{"formula": "intermetallic V₃Ni(210)", "sg": "Pm3̄n", "xc": "r2SCAN meta-GGA", "E_surf [J m-2]": 2.8}
{"formula": "Be₂BPN₄(111)", "sg": "I4̄2m", "xc": "r2SCAN meta-GGA", "remark": "may be polar", "E_surf [J m-2]": 2.9}
{"formula": "MgRe2N4", "sg": "Pbcn", "case": "(100) surface", "xc": "r2SCAN meta-GGA", "E_surf [J m-2]": 1.6}
{"formula": "Cd₅Mg₂Sb₂Te₄(111̄)", "sg": "C2/c", "xc": "r2SCAN+rVV10", "remark": "perhaps lowered by a distortion", "E_surf [J m-2]": 0.5}
{"formula": "Bi₄O₅F₂(101̄)", "sg": "P2₁", "xc": "r2SCAN meta-GGA", "E_surf [J m-2]": 0.1}
{"formula": "scandium chromium oxide (Sc₇CrO₁₂)", "sg": "C2/c", "case": "(110) facet", "xc": "r2SCAN meta-GGA", "E_surf [J m-2]": 1.5}
{"formula": "InPO₄(310)", "sg": "I4₁/amd", "xc": "r2SCAN meta-GGA", "E_surf [J m-2]": 0.8}
{"formula": "Al₇BeMgLi₃Sb₄Te₈(110)", "sg": "P1", "xc": "r2SCAN+rVV10", "E_surf [J m-2]": 0.5}
{"formula": "FeAl3O6", "sg": "R3", "case": "(2-1-13) surface", "xc": "r2SCAN meta-GGA", "E_surf [J m-2]": 1.8}
{"formula": "SnMg₂SiP₄(211)", "sg": "I4̄", "xc": "r2SCAN+rVV10", "E_surf [J m-2]": 1.1}
{"formula": "Be₂Ge₂As₃P(110)", "sg": "C2", "xc": "r2SCAN meta-GGA", "E_surf [J m-2]": 1.0}
{"formula": "ytterbium zirconium nitride (Yb₄ZrN₄)", "sg": "C2/m", "case": "(101) facet", "xc": "r2SCAN meta-GGA", "E_surf [J m-2]": 1.0}
{"formula": "Sc₃₀FeGdTe₁₆Se₃₂(001)", "sg": "Fmm2", "xc": "r2SCAN+rVV10", "E_surf [J m-2]": 0.7}
{"formula": "cesium rubidium platinum germanide (CsRbPtGe₂)", "sg": "P1̄", "case": "(011) facet", "xc": "r2SCAN+rVV10", "E_surf [J m-2]": 0.4}
{"formula": "BaLaPd4Ge2Si2", "sg": "P4/mmm", "case": "(112) surface", "xc": "r2SCAN meta-GGA", "E_surf [J m-2]": 1.0}
{"formula": "hafnium zirconium phosphide (HfZr₂P)", "sg": "P4₂/n", "case": "(101) facet", "xc": "r2SCAN meta-GGA", "E_surf [J m-2]": 1.9}
{"formula": "rubidium copper protactinium sulfide (RbCu₂PaS₄)", "sg": "Cmcm", "case": "(001) facet", "xc": "r2SCAN meta-GGA", "remark": "may be polar", "E_surf [J m-2]": 0.5}
{"formula": "intermetallic HfZn₂Al(212)", "sg": "P4/mmm", "xc": "r2SCAN meta-GGA", "E_surf [J m-2]": 2.0}
{"formula": "barium iridium germanide (BaIr₂Ge₂)", "sg": "I4/mmm", "case": "(001) facet", "xc": "r2SCAN+rVV10", "E_surf [J m-2]": 1.0}
{"formula": "LuNi3B2", "sg": "Cmmm", "case": "(001) surface, no spin", "xc": "r2SCAN meta-GGA", "E_surf [J m-2]": 2.1}
{"formula": "NbB2", "sg": "C2/m", "case": "(001) surface", "xc": "r2SCAN meta-GGA", "E_surf [J m-2]": 1.4}
{"formula": "MgAs2O6", "sg": "P-31m", "case": "(0001) surface", "xc": "r2SCAN meta-GGA", "E_surf [J m-2]": 1.1}
{"formula": "intermetallic CuInPb₂(102)", "sg": "P4/nmm", "xc": "r2SCAN meta-GGA", "remark": "perhaps lowered by a distortion", "E_surf [J m-2]": 0.4}
{"formula": "intermetallic ScFeCo(013)", "sg": "Imma", "xc": "r2SCAN meta-GGA", "E_surf [J m-2]": 2.1}